Calculated properties

vdW-DF-cx run on Heusler VRu2Si (remark: not the ground state) finished: D(E) averaged from about 0.2 eV below to about 0.2 eV above E_F = 0.904 states/eV per atom, average Fermi velocity = 1.904 10⁵ m/s, spin polarisation near the Fermi level = 70.54 %, maximum atom-resolved spin moment = 0.796 Bohr magnetons
DFT (r2SCAN) run on SrSn4Se5 [Immm], -3% uniaxial deformation along [010], cell otherwise fixed finished: frequency of the lowest Γ-point optical mode (negative values denote imaginary frequencies) = -35.53 1/cm
DFT-PBEsol run on TiNbZn2 [P4/mmm], +1% axial strain in the [100] direction finished: atomic volume = 15.2 Å^3/atom
DFT (r2SCAN) run on MnFePtAl [F-43m] finished: theoretical band gap = 0.00 eV